{"compound": "hexagonal Sn₄Rh₆La", "space_group": "No. 187", "method": "r²SCAN", "small-sphere absorption in water over the 400–700 nm range [μm²/μm³]": 16, "small-sphere absorption in water over the 700–1350 nm range [μm²/μm³]": 4.6}